Computed values

Q: What does ωB97M-V/SMD//B3LYP-D4 with no outer waters give for aqueous [Ca(OH)(H2O)6]⁺ (capped trigonal prismatic, singlet)?
A: The E_HOMO is -9.989 eV, the LUMO eigenvalue (state may have diffuse character) is 0.395 eV, the ΔG_solv (implicit solvent) is -345.9 kJ/mol and the dipole moment (origin at the center of mass) is 10.75 D.

Q: What does ωB97M-V/SMD//B3LYP-D4 with no outer waters give for [Ni(NO3)3(H2O)3]⁻ in aqueous solution (octahedral, triplet, ligand bound by 3 O; ligand, in any protonation state: nitrate)?
A: The E_HOMO is -10.161 eV, the LUMO eigenvalue (state may have diffuse character) is 0.689 eV, the ΔG_solv (implicit solvent) is -247.6 kJ/mol and the dipole moment (origin at the center of mass) is 10.42 D.

Q: What does ωB97M-V/SMD//B3LYP-D4 with no outer waters give for the neutral complex [Ba(HPO4)(H2O)8] in water (capped square antiprismatic, singlet, ligand bound by 1 phosphoryl O, protonated at phosphoryl O; ligand, in any protonation state: phosphate)?
A: The E_HOMO is -9.526 eV, the LUMO eigenvalue (state may have diffuse character) is 0.312 eV, the ΔG_solv (implicit solvent) is -378.3 kJ/mol and the dipole moment μ is 31.35 D.

Task: estimate the ωB97M-V/SMD//B3LYP-D4 with no outer waters result for the neutral complex [Ru(C6H6NO6)(H2O)2] in water (octahedral, doublet, ligand bound by 1 amine N and 3 carboxyl O; ligand, in any protonation state: nitrilotriacetate).
Answer: E_HOMO -9.288 eV, LUMO eigenvalue (state may have diffuse character) -0.830 eV, ΔG_solv (implicit solvent) -236.1 kJ/mol and dipole moment μ 11.50 D